formula  space group  method  result
tetragonal MnPd6Zn  P4/mmm, #123  r²SCAN  average QTAIM charge of Mn 0.98 e; average QTAIM charge of Pd -0.26 e; average QTAIM charge of Zn 0.57 e
hexagonal TiNiGa  P-62m, #189  r²SCAN  average QTAIM charge of Ti 1.40 e; average QTAIM charge of Ni -1.11 e; average QTAIM charge of Ga -0.29 e
cubic RhIrZnSi  F-43m, #216  r²SCAN  average QTAIM charge of Rh -0.52 e; average QTAIM charge of Ir -1.09 e; average QTAIM charge of Zn 0.64 e; average QTAIM charge of Si 0.97 e
Y2Cu2O2SeS  P4mm  r²SCAN  average QTAIM charge of Y 2.16 e; average QTAIM charge of Cu 0.39 e; average QTAIM charge of O -1.41 e; average QTAIM charge of Se -1.11 e; average QTAIM charge of S -1.16 e
sillenite Bi25FeO40  P23, #195  r2SCAN+U  average QTAIM charge of Bi 1.90 e; average QTAIM charge of Fe 1.76 e; average QTAIM charge of O -1.23 e
orthorhombic Na3BeAlSi2O8  P2_12_12, #18  r²SCAN  average QTAIM charge of Na 0.88 e; average QTAIM charge of Be 1.77 e; average QTAIM charge of Al 2.58 e; average QTAIM charge of Si 3.32 e; average QTAIM charge of O -1.71 e
monoclinic Fr2Mn3Cl8  C2/m, #12  r2SCAN+U+rVV10  average QTAIM charge of Fr 0.89 e; average QTAIM charge of Mn 1.46 e; average QTAIM charge of Cl -0.77 e
monoclinic Co2Rh2IrPt2  C2/m, #12  r²SCAN  average QTAIM charge of Co 0.51 e; average QTAIM charge of Rh -0.01 e; average QTAIM charge of Ir -0.33 e; average QTAIM charge of Pt -0.33 e
Fr2RbAlCl6  Fm-3m  r2SCAN+rVV10  average QTAIM charge of Fr 0.89 e; average QTAIM charge of Rb 0.85 e; average QTAIM charge of Al 2.48 e; average QTAIM charge of Cl -0.85 e
K3TeCl  P21/m  r2SCAN+rVV10  average QTAIM charge of K 0.80 e; average QTAIM charge of Te -1.52 e; average QTAIM charge of Cl -0.87 e
rhombohedral YNi4As2  R-3m, #166  r²SCAN  average QTAIM charge of Y 1.73 e; average QTAIM charge of Ni -0.04 e; average QTAIM charge of As -0.79 e
triclinic FeTe6O13  P-1, #2  r2SCAN+U  average QTAIM charge of Fe 1.55 e; average QTAIM charge of Te 2.42 e; average QTAIM charge of O -1.24 e